Computed values

SnSi$_{3}$ (space group No. 156) by r2SCAN → mass per unit volume 3.593 g/cm^3, mean nearest-neighbour distance 2.421 Å, cell parameter a 4.024 Å, unit cell dimension c 6.689 Å, average Sn-site bond length (4 nearest neighbors) 2.547 Å
VNbC2 (space group P-6m2), on the lattice of TaNbC2 by PBEsol → DOS within ~0.2 eV of E$_{F}$ 0.660 states/eV per atom, mean magnitude of the group velocity on the Fermi surface 3.899 10⁵ m/s, polarization-averaged intraband plasma energy 4.897 eV, free-carrier plasma energy in the ab plane 4.264 eV, Drude ħω_p (c-axis component) 5.965 eV, direction-averaged ρλ 8.839 10⁻¹⁶ Ω m²
Ti$_{4}$GaC$_{2}$Bi (space group No. 187), under uniaxial strain of +1.5% in the [0001] direction by PBE → average volume per atom 15.1 Å³ per atom
Ti5Se4 (space group I4/m), +1.5% biaxial strain in the (001) plane, other dimensions held by r2SCAN → theoretical band gap 0.00 eV